Computed values

With DFT (r2SCAN), we obtain for an O atom (neighbours Zn at 1.97 Å (which has 4 O), Zn at 1.98 Å (4 O), In at 2.16 Å (6 O), In at 2.18 Å (5 O); 3.59 Å from the defect) at an O vacancy (charge +1; the missing O was bonded to 2 In and 1 Zn; nearest metals In at 2.0 Å, In at 2.0 Å, Zn at 2.2 Å, Zn at 3.1 Å and Ga at 3.1 Å) in low-density amorphous InGaZnO4 (5.24 g/cm³) (remark: not checked against measurements; a learned potential made the glass; this form is never the stable one in HSE06) a ¹⁷O a_iso of -52.2 MHz, a ¹⁷O hyperfine coupling Axx (smallest-magnitude principal value) of -44.6 MHz, an intermediate-magnitude principal value of the ¹⁷O hyperfine tensor of -44.7 MHz and a principal value of A(¹⁷O) with the largest magnitude of -67.4 MHz.